- trigonal Sn4Ge7Si (P3m1, No. 156): GFN1-xTB (tight binding) B_0 61 GPa
- orthorhombic Na2Mn2Si2O7 (Ama2, No. 40): DFT-r2SCAN magnetization M 0.00 Bohr magnetons per atom
- LiLu4ScS8 (F-43m), on the lattice of LiLu4AlS8: DFT-PBEsol mean NN distance 2.463 Å, mean distance between the scandium site and the 4 closest atoms 2.425 Å
- monoclinic Pd2TeSeS2 (Pc, No. 7), uniaxially strained by +2.4% along [001]: DFT-r2SCAN a-axis length 5.696 Å, b-axis length 5.842 Å, volumetric mass density 5.673 g/cm^3, mean NN distance 2.336 Å, shortest S–X distance (X in the first shell) 2.263 Å, longest S–neighbour distance in the first coordination sphere 2.428 Å
- simple cubic elemental antimony: DFT-PBEsol (remark: doubtful) DOS within ~0.2 eV of E_F 0.498 states/eV per atom
- orthorhombic Pb2SnS2Te (Immm, No. 71), (001) biaxial strain, ε = -1.5%: DFT-PBE computed minimum direct band gap 0.363 eV
- orthorhombic BaSrHfZrO6 (Pmmm, No. 47): optB88-vdW computed minimum direct band gap 3.446 eV
- tetragonal Sn3ZnO4 (P4mm, No. 99): PBE+D3(BJ) harmonic average of the effective mass of holes over crystal directions 0.505 m₀
- TaZr2C3 (P-6m2): DFT-PBE volume 14.6 Å3/atom
- trigonal Ti2AgCu3 (P3m1, No. 156): EAM (force field) volume 15.1 Å3/atom
- trigonal ScInGa2O6 (P-3m1, No. 164): DFT-PBEsol harmonic average of the effective mass of holes over crystal directions 2.184 m₀
- trigonal CdHgSTe (P3m1, No. 156), uniaxial strain ∥ [0001]: +2.4%, transverse dimensions constant: DFT-HSE06 computed minimum direct band gap 0.263 eV